| formula | system | method | remark | transition level above valence band of Si (0/-1) [eV] | transition level below conduction band of Si (0/-1) [eV] | transition level above valence band of amorphous SiO2 (0/-1) [eV] | transition level below conduction band of amorphous SiO2 (0/-1) [eV] | transition level above valence band of amorphous HfO2 (0/-1) [eV] | transition level below conduction band of amorphous HfO2 (0/-1) [eV] |
|---|---|---|---|---|---|---|---|---|---|
| interstitial H near the interface of HfO2/SiO2 on Si(001) | 1.4 Å into the amorphous SiO2 from interface 1, the upper (001) face of Si against SiO2, bonded to 2 Si at charge +1, bonded to 1 Si at charge -1 | hybrid DFT (HSE06) | one site in one model; its rebonding leaves an atom further out short of a bond; this method missed its lab check | 0.84 | 0.29 | 4.69 | 2.78 | 4.04 | 1.52 |